DFT results

With r2SCAN, we obtain for missing O atom near the interface of amorphous ZrO2 with amorphous SiO2 (5.4 Å into the amorphous SiO2 from interface 1, total charge 0, reaction: Si-Si + H2 → Si-H + H-Si) (remark: one path at one site in one model; may include a change elsewhere in the stack; only H's modes are counted; not checked against measurements) a zero-point correction to the forward barrier (with hydrogen) of -0.026 eV, a zero-point correction to the forward barrier (with deuterium) of -0.018 eV, a zero-point correction to the reverse barrier (with hydrogen) of -0.131 eV, a zero-point correction to the reverse barrier (with deuterium) of -0.093 eV, a zero-point correction to the reaction energy (with hydrogen) of 0.106 eV and a zero-point correction to the reaction energy (with deuterium) of 0.075 eV.
Calculations on missing O atom near the interface of amorphous Al2O3 with amorphous InGa3Zn2O8 (0.8 Å into the amorphous InGa3Zn2O8 from interface 2, total charge +1, reaction: H in the O vacancy → the vacancy + H on a nearby anion) with r2SCAN (remark: one path at one site in one model; only H's modes are counted; not checked against measurements) yield a zero-point correction to the forward barrier (with hydrogen) of -0.045 eV, a zero-point correction to the forward barrier (with deuterium) of -0.032 eV, a zero-point correction to the reverse barrier (with hydrogen) of -0.167 eV, a zero-point correction to the reverse barrier (with deuterium) of -0.118 eV, a zero-point correction to the reaction energy (with hydrogen) of 0.122 eV and a zero-point correction to the reaction energy (with deuterium) of 0.086 eV.
With r2SCAN, we obtain for a near-interface Ga dangling bond backed by three N, Al2O3 on Al0.25Ga0.75N(0001) (0.9 Å into the Al0.25Ga0.75N from interface 1, the Ga face, (0001), of Al0.25Ga0.75N against Al2O3, total charge 0, reaction: Ga• + H2O → Ga-OH + H) (remark: one path at one site in one model; the released atom ends up bonded, not free; only H's modes are counted; not checked against measurements) a zero-point correction to the forward barrier (with hydrogen) of -0.197 eV, a zero-point correction to the forward barrier (with deuterium) of -0.140 eV, a zero-point correction to the reverse barrier (with hydrogen) of 0.008 eV, a zero-point correction to the reverse barrier (with deuterium) of 0.006 eV, a zero-point correction to the reaction energy (with hydrogen) of -0.205 eV and a zero-point correction to the reaction energy (with deuterium) of -0.145 eV.
With r2SCAN, we obtain for regular O atom near the a-HfO2/a-In3GaZn2O8 interface (5.5 Å into the amorphous HfO2 from interface 1, total charge +1, reaction: O-H → H on another O, sought towards the channel's middle) (remark: one path at one site in one model; may include a change elsewhere in the stack; the products have a lower arrangement; only H's modes are counted; not checked against measurements) a zero-point correction to the forward barrier (with hydrogen) of -0.139 eV, a zero-point correction to the forward barrier (with deuterium) of -0.098 eV, a zero-point correction to the reverse barrier (with hydrogen) of -0.139 eV, a zero-point correction to the reverse barrier (with deuterium) of -0.098 eV, a zero-point correction to the reaction energy (with hydrogen) of 0.000 eV and a zero-point correction to the reaction energy (with deuterium) of 0.000 eV.
With r2SCAN, we obtain for a Si dangling bond (backed by two Si and one O) near the interface of HfSiO4 on Si(001) (0.6 Å into the Si from interface 2, the lower (001) face of Si against HfSiO4, total charge 0, reaction: Si-H → bare Si + H in a nearby bond) (remark: one path at one site in one model; the products have a lower arrangement; only H's modes are counted; the same calculation in HSE06 missed its lab check) a zero-point correction to the forward barrier (with hydrogen) of -0.059 eV, a zero-point correction to the forward barrier (with deuterium) of -0.042 eV, a zero-point correction to the reverse barrier (with hydrogen) of -0.050 eV, a zero-point correction to the reverse barrier (with deuterium) of -0.035 eV, a zero-point correction to the reaction energy (with hydrogen) of -0.009 eV and a zero-point correction to the reaction energy (with deuterium) of -0.006 eV.
Calculations on nitrogen vacancy (V_N) in the vicinity of the Al2O3/GaN(0001) interface (0.9 Å into the GaN from interface 2, the N face, (000-1), of GaN against Al2O3, total charge +2, reaction: H in the N vacancy → the vacancy + H on a nearby anion) with r2SCAN (remark: one path at one site in one model; the products have a lower arrangement; only H's modes are counted; not checked against measurements) yield a zero-point correction to the forward barrier (with hydrogen) of -0.016 eV, a zero-point correction to the forward barrier (with deuterium) of -0.011 eV, a zero-point correction to the reverse barrier (with hydrogen) of -0.160 eV, a zero-point correction to the reverse barrier (with deuterium) of -0.113 eV, a zero-point correction to the reaction energy (with hydrogen) of 0.145 eV and a zero-point correction to the reaction energy (with deuterium) of 0.102 eV.
Calculations on an O vacancy near the interface of a-Al2O3 on In2O3(001) in the bixbyite (Ia-3) structure (1.9 Å into the amorphous Al2O3 from interface 2, total charge +1, reaction: H in the O vacancy → the vacancy + H on a nearby anion) with r2SCAN (remark: one path at one site in one model; only H's modes are counted; not checked against measurements) yield a zero-point correction to the forward barrier (with hydrogen) of -0.092 eV, a zero-point correction to the forward barrier (with deuterium) of -0.065 eV, a zero-point correction to the reverse barrier (with hydrogen) of -0.173 eV, a zero-point correction to the reverse barrier (with deuterium) of -0.122 eV, a zero-point correction to the reaction energy (with hydrogen) of 0.081 eV and a zero-point correction to the reaction energy (with deuterium) of 0.057 eV.
With r2SCAN, we obtain for non-defect O atom near the interface of a-InGaZnO4 with an a-SiO2 overlayer (interface model 2) (3.4 Å into the amorphous InGaZnO4 from interface 2, total charge +1, reaction: O-H → H on another O, sought towards the channel's middle) (remark: one path at one site in one model; the products have a lower arrangement; only H's modes are counted; not checked against measurements) a zero-point correction to the forward barrier (with hydrogen) of -0.146 eV, a zero-point correction to the forward barrier (with deuterium) of -0.103 eV, a zero-point correction to the reverse barrier (with hydrogen) of -0.134 eV, a zero-point correction to the reverse barrier (with deuterium) of -0.095 eV, a zero-point correction to the reaction energy (with hydrogen) of -0.012 eV and a zero-point correction to the reaction energy (with deuterium) of -0.009 eV.
With r2SCAN, we obtain for regular O atom near the a-HfO2/a-In2O3 interface (2.6 Å into the amorphous In2O3 from interface 2, total charge +1, reaction: O-H → H on another O, sought towards the channel's middle) (remark: one path at one site in one model; the end differs between HSE06 and r2SCAN; only H's modes are counted; not checked against measurements) a zero-point correction to the forward barrier (with hydrogen) of -0.140 eV, a zero-point correction to the forward barrier (with deuterium) of -0.099 eV, a zero-point correction to the reverse barrier (with hydrogen) of -0.142 eV, a zero-point correction to the reverse barrier (with deuterium) of -0.100 eV, a zero-point correction to the reaction energy (with hydrogen) of 0.002 eV and a zero-point correction to the reaction energy (with deuterium) of 0.001 eV.
Calculations on an N vacancy near the interface of Si2N2O on Si(001) (0.4 Å into the amorphous Si2N2O from interface 1, total charge +1, reaction: among the atoms of the N vacancy + H2, a step that breaks Si-Si and H-H and forms Si-H, Si-H and Si-H) with r2SCAN (remark: one path at one site in one model; a more direct path may be much lower; the H2 is bound to the site; the start is hardly a minimum; only H's modes are counted; not checked against measurements) yield a zero-point correction to the forward barrier (with hydrogen) of -0.032 eV, a zero-point correction to the forward barrier (with deuterium) of -0.022 eV, a zero-point correction to the reverse barrier (with hydrogen) of -0.073 eV, a zero-point correction to the reverse barrier (with deuterium) of -0.052 eV, a zero-point correction to the reaction energy (with hydrogen) of 0.041 eV and a zero-point correction to the reaction energy (with deuterium) of 0.029 eV.
Calculations on an O vacancy near the interface of amorphous HfO2 on amorphous InGa3Zn2O8 (2.5 Å into the amorphous InGa3Zn2O8 from interface 1, total charge +1, reaction: H in the O vacancy → the vacancy + H on a nearby anion) with r2SCAN (remark: one path at one site in one model; only H's modes are counted; not checked against measurements) yield a zero-point correction to the forward barrier (with hydrogen) of -0.070 eV, a zero-point correction to the forward barrier (with deuterium) of -0.049 eV, a zero-point correction to the reverse barrier (with hydrogen) of -0.190 eV, a zero-point correction to the reverse barrier (with deuterium) of -0.135 eV, a zero-point correction to the reaction energy (with hydrogen) of 0.121 eV and a zero-point correction to the reaction energy (with deuterium) of 0.085 eV.
Calculations on missing O atom near the interface of amorphous HfO2 with amorphous Al2O3 (5.5 Å into the amorphous HfO2 from interface 1, total charge 0, reaction: the O vacancy + H2 → 2 H on its cations) with r2SCAN (remark: one path at one site in one model; may include a change elsewhere in the stack; only H's modes are counted, with one too many at the saddle; not checked against measurements) yield a zero-point correction to the forward barrier (with hydrogen) of -0.091 eV, a zero-point correction to the forward barrier (with deuterium) of -0.065 eV, a zero-point correction to the reverse barrier (with hydrogen) of -0.046 eV, a zero-point correction to the reverse barrier (with deuterium) of -0.033 eV, a zero-point correction to the reaction energy (with hydrogen) of -0.045 eV and a zero-point correction to the reaction energy (with deuterium) of -0.032 eV.